Calculated properties

With HISS, we obtain for Pt_{Nb} (11-fold site) in pentaniobium trisilicide (No. 69) (1 in 20) an electronic density of states near the Fermi level (within about 0.4 eV) of 0.291 states/eV per atom. With DFT-LDA, we obtain for Heusler MnCo2Si an electronic density of states near the Fermi level (within about 0.4 eV) of 0.529 states/eV per atom, a spin polarization near the Fermi level of 20.69 % and a highest spin magnetic moment among all atomic sites of 2.864 Bohr magnetons. In experiments on MnCo2Si (Fm-3m), the ordered moment is 3.6 μB (L21, for Mn). With SCAN+rVV10, we obtain for Ca3AuIn3Ge2 (No. 157) an electronic density of states near the Fermi level (within about 0.4 eV) of 0.196 states/eV per atom. Calculations on Ti2MoC2Si (No. 156) with mBEEF yield an electronic density of states near the Fermi level (within about 0.4 eV) of 0.394 states/eV per atom. Calculations on Al_{Ni} in NiAgCu2 (No. 123) (1 in 8) with r2SCAN+rVV10 yield an electronic density of states near the Fermi level (within about 0.4 eV) of 0.496 states/eV per atom. With HSE06 hybrid DFT, we obtain for Heusler LiNi2Ge (No. 225) an electronic density of states near the Fermi level (within about 0.4 eV) of 0.451 states/eV per atom. With HSE06 hybrid DFT, we obtain for NbPt2Al5 (No. 69) an electronic density of states near the Fermi level (within about 0.4 eV) of 0.314 states/eV per atom. Calculations on Ba_{i}^{×} in Ba2CaTaO6 (No. 12) (30-atom cell) with r2SCAN meta-GGA yield an electronic density of states near the Fermi level (within about 0.4 eV) of 0.528 states/eV per atom.